{"formula": "WTeSe on HfSeS", "xc": "r2SCAN+rVV10 with HSE06 band edges", "remark": "this method failed a lab check: barrier for holes", "valence-band edge of the bottom layer above that of the top layer [eV]": -0.711}
{"formula": "ZrSSe/PtSe2 bilayer", "xc": "r2SCAN+rVV10 with HSE06 band edges", "remark": "this method failed a lab check: barrier for holes", "valence-band edge of the bottom layer above that of the top layer [eV]": 0.416}
{"formula": "ZrS2/PtTeSe bilayer", "xc": "r2SCAN+rVV10 with HSE06 band edges", "remark": "this method failed a lab check: barrier for holes", "valence-band edge of the bottom layer above that of the top layer [eV]": 1.27}
{"formula": "GeBi2Te4/In2Se3-down bilayer", "xc": "r2SCAN+rVV10 with HSE06 band edges", "remark": "this method failed a lab check: barrier for holes", "valence-band edge of the bottom layer above that of the top layer [eV]": -0.133}
{"formula": "PtO2 on InSe", "xc": "r2SCAN+rVV10 with HSE06 band edges", "remark": "this method failed a lab check: barrier for holes", "valence-band edge of the bottom layer above that of the top layer [eV]": 1.67}
{"formula": "CF/TiNBr bilayer", "xc": "r2SCAN+rVV10 with HSE06 band edges", "remark": "this method failed a lab check: barrier for holes", "valence-band edge of the bottom layer above that of the top layer [eV]": 2.09}
{"formula": "MgCl2/phosphorene bilayer", "xc": "r2SCAN+rVV10 with HSE06 band edges", "remark": "this method failed a lab check: barrier for holes", "valence-band edge of the bottom layer above that of the top layer [eV]": 3.84}
{"formula": "WSeS on Mo0.5W0.5S2", "xc": "r2SCAN+rVV10 with HSE06 band edges", "remark": "this method failed a lab check: barrier for holes", "valence-band edge of the bottom layer above that of the top layer [eV]": -0.145}